Calculated properties

compound, symmetry, system, method, remark, result
polar orthorhombic (Pca21) HfO2 with Y on 6.25% of the cation sites and Nb on 6.25% of the cation sites, -, "film orientation (001), biaxial strain 0%, one Hf28Y2Nb2O64 SQS, switching path: uniform, via tetragonal", r2SCAN+rVV10, -, saddle-point volume per cation site 33.38 Å3; calculated band gap (at the transition state) 3.68 eV
Si0.5Ge0.5(100)(2×1) with two H per dimer (one on each atom), -, "etch step (*Ge)(*Si)(*SiH)GeH + H2O(g) → (*Si)(*SiH)GeH(OH) + *GeH (H2O breaking the Ge-Ge back bond), reacting Ge with initial Ge–H 1.54 Å, Ge–Si 2.40 and 2.46 Å and Ge–Ge 2.44 Å, 2.44 Å bond cleaved, 1.22 nm² supercell", HSE06-D3(BJ)//r2SCAN+rVV10, not checked against measurements; one random arrangement of the alloy, ΔE_ads prior to reaction (< 0 when bound) -0.24 eV; E(product) − E(separated reactants) 0.95 eV
antipolar Pbca phase of Hf0.5Zr0.5O2 with 12.5% Ti substitution on the cation sublattice, -, "0% biaxial strain relative to the polar phase's (001) plane, lowest-energy orientation for this phase, one Hf14Zr14Ti4O64 SQS cell", r2SCAN+rVV10, not checked against measurements, calculated band gap (counting any defect levels) 3.34 eV
wurtzite gallium nitride, P63mc, "Fe replacing Ga neighboring S replacing N, lowest-energy configuration for each charge state", r²SCAN, not checked against measurements, "lowest principal value of the elastic dipole tensor for q = +1, EF = E_VBM (positive = expansive) 12.8 eV; middle eigenvalue of the elastic dipole tensor, charge state +1, EF at the valence band maximum (positive for lattice expansion) 18.1 eV; elastic dipole tensor, max. principal value (q = +1, EF at VBM, > 0 for expansion) 18.1 eV"